Calculated properties

According to PBE, SnWO5 (space group Pmn21) (-3.6% uniaxial strain along [001]) has an effective mass of electrons of 0.72 mₑ.
At the r2SCAN level, cristobalite-type BO4P (-1.5% axial strain along [110] at fixed cross-section) shows an effective mass of electrons of 0.56 mₑ.
According to PBE, orthorhombic lanthanum oxide (La2O3) (space group Pbcn, #60) (remark: doubtful) has an effective mass of electrons of 1.86 mₑ.
At the PBE level, trigonal Ca-Mg-Bi compound CaMg2Bi2 (space group P-3m1, #164) (ε_biax = +1% in the (0001) plane, all other strains zero) shows an effective mass of electrons of 0.04 mₑ.
At the PBEsol level, triclinic GeO8Si2Sn (space group P1, #1) (under biaxial strain of -2.4% in the (001) plane) shows an effective mass of electrons of 0.60 mₑ.
According to r2SCAN, h-BN (-0.8% uniaxial strain parallel to [1-100]) has an effective mass of electrons of 0.55 mₑ.
According to GLLB-SC, Mg5ZnO6 (space group C2/m) (-3.6% uniaxial strain along [100]) has an effective mass of electrons of 0.42 mₑ.
At the PBE level, orthorhombic Ge2O6Zr (space group C222, #21) shows an effective mass of electrons of 0.89 mₑ.
At the rVV10 level, monoclinic cadmium tin sulfide (CdSn5S6) (space group Pm, #6) (under biaxial strain of -0.75% in the (010) plane) shows an effective mass of electrons of 0.36 mₑ.
According to r2SCAN, monoclinic AlB2Ga3N6 (space group Cm, #8) has an effective mass of electrons of 0.37 mₑ.
At the GFN1-xTB (tight binding) level, B4AlNAs4 (space group R3m) shows an effective mass of electrons of 0.36 mₑ.
At the rev-vdW-DF2 level, trigonal scandium gallium nitride (Sc2GaN3) (space group P-3m1, #164) (under biaxial strain of +2.4% in the (0001) plane) shows an effective mass of electrons of 0.42 mₑ.
At the TPSS level, tetragonal GeO4Zr (space group P-4m2, #115) shows an effective mass of electrons of 0.27 mₑ.
According to PBEsol, rhombohedral lithium tantalum niobium oxide (Li2TaNbO6) (space group R-3, #148) (-1% uniaxial strain parallel to [11-20]) (remark: doubtful) has an effective mass of electrons of 0.61 mₑ.
At the PBEsol level, monoclinic tantalum vanadium oxide (TaVO5) (space group P21/m, #11) (under biaxial strain of -3% in the (010) plane) (remark: doubtful) shows an effective mass of electrons of 3.81 mₑ.
According to r2SCAN, monoclinic GeO6Si2 (space group C2, #5) (under biaxial strain of +2.4% in the (001) plane) has an effective mass of electrons of 0.53 mₑ.